First-principles data

When RhCu (P-6m2) (on the lattice of NiCu) is calculated with GGA-PBEsol, the mean density of states in a window of roughly ±0.2 eV centred on E_F is 1.217 states/eV per atom and the Fermi-surface average of v_F is 3.100 10⁵ m/s. We ran GGA-PBE on Mg3B5C (Amm2) (-2.4% biaxial strain in the (010) plane) and found that its mean density of states in a window of roughly ±0.2 eV centred on E_F is 0.144 states/eV per atom, its E_strain is 14.72 meV/atom and its average in-plane stress (tensile positive) is -10.85 GPa.